Crystal  Space group  Method  Result
Ra2PoF8  Imm2, orthorhombic  HSE06  calculated E_gap 6.46 eV
Y4FeAl  C2/m, monoclinic  r2SCAN  main component Vzz of the EFG tensor at Fe -3.24 ×10²¹ V/m²; quadrupole asymmetry parameter for iron 0.13; main component Vzz of the EFG tensor at Al -1.00 ×10²¹ V/m²; quadrupole asymmetry parameter for aluminum 0.02; absolute value of eQV_zz/h at the aluminum nucleus 3.54 MHz; max. NQR freq. (Al) 1.06 MHz
Ni3Cr2Sb(PO4)6  R3, rhombohedral  r2SCAN+U  average Bader charge of Ni 1.50 e; average Bader charge of Cr 2.00 e; average Bader charge of Sb 3.22 e; average Bader charge of P 3.89 e; average Bader charge of O -1.46 e
AlMo4Se8  F-43m, cubic  r2SCAN  valence band effective density of states Nv at 300 K 2e+20 cm^-3; separation of the two highest valence bands in the VBM spin channel 0.12 eV; ΔE to VB top of opposite spin 0.14 eV
SrAu4Al8Si  P4mm, tetragonal  r2SCAN  number of electrons in occupied 5d states per Au atom 9.5; Au 5d-band center vs. EF (occupied states) -6.16 eV; number of electrons in occupied 3p states per Al atom 2.2; Al 3p-band center vs. EF (occupied states) -3.84 eV; number of electrons in occupied 3p states per Si atom 3.4; Si 3p-band center vs. EF (occupied states) -3.23 eV
TlIn2GaF6  R-3, rhombohedral  r2SCAN  cell volume per atom 17.8 Å^3/atom
SrAg2Sb2  P4/nmm, tetragonal  r2SCAN+rVV10  N_4d(EF) of Sr in states/(eV·Sr atom) 0.15; N_4d(EF) of Ag in states/(eV·Ag atom) 0.069; N_5s(EF) of Sb in states/(eV·Sb atom) 0.032; N_5p(EF) of Sb in states/(eV·Sb atom) 0.42
Cs3AuO  P63/mmc, hexagonal  r2SCAN+rVV10 shifted to the HSE06 gap  calculated absorption onset relative to the band gap 0.12 eV; direct-transition absorption onset at α = 10 × 10⁴ cm⁻¹ 2.79 eV; direct absorption coefficient at 589 nm 0.00 per μm; photovoltaic efficiency limit of a 0.5 μm film from direct optical transitions 11.3 %